Calculated properties

With r2SCAN-L, we obtain for Fe3Ni20B6 in Fm-3m a density of states within about 0.4 eV of the Fermi level of 0.750 states/eV per atom, a spin polarisation near the Fermi level of -29.54 % and a largest spin moment on one atom of 3.184 μB.

With HSE03, we obtain for the (010) surface of Ag2ZnGeS4 in Pmn21 (13.9 Å film) an ionization energy of 5.81 eV.

With r2SCAN+D3(BJ), we obtain for a two-dimensional (2D) nanosheet of monoclinic In1 Sb1 Se1 in Pm (2 layers) a cleavage energy of 0.28 J/m2.

With r²SCAN, we obtain for a neutral Ca-on-Rh antisite in CaRh3O4 in Pm-3n (32-atom cell, from the pure elements) a defect formation energy of -2.77 eV.

Calculations on Al_{Mo}[0] in trigonal Al1 Mo2 in P-3m1 (27-atom cell) with HSE yield a density of states within about 0.4 eV of the Fermi level of 0.371 states/eV per atom.

Calculations on v_{Sr}[0] in tetragonal Cu3 O4 Sr1 in P4/mmm (32-atom cell, from the pure elements) with r²SCAN (remark: doubtful) yield a defect formation energy of 6.66 eV.

Calculations on a tetragonal ordered LaP0.2Sb0.8(100) slab in I4/mmm (9.0 Å film) with r2SCAN+D4 yield an ionization energy of 3.53 eV.

With LDA, we obtain for triclinic Br1 F6 Hg1 P1 in P1 (remark: doubtful: it includes the strain energy of another functional's geometry) an energy of formation of -2.28 eV/atom.

Calculations on NiAs-type SnCu with HSE yield a density of states within about 0.4 eV of the Fermi level of 0.292 states/eV per atom.

With rev-vdW-DF2, we obtain for Mo_{Hf} (13-fold site) in tetragonal Hf3 Te2 in I4/mmm (1 in 15) a density of states within about 0.4 eV of the Fermi level of 0.541 states/eV per atom.

With r2SCAN+D3(BJ)-ATM, we obtain for Ru_{Ag} in rhombohedral AgInSe2 (silver indium diselenide) in R-3m (1 in 13) a substitution energy of 0.55 eV.

With GAM, we obtain for Pt_{Au} (next to 10 Ag and 2 Au) in triclinic Ag7 Au3 in P-1 (1 in 9) (remark: doubtful) a density of states within about 0.4 eV of the Fermi level of 0.249 states/eV per atom.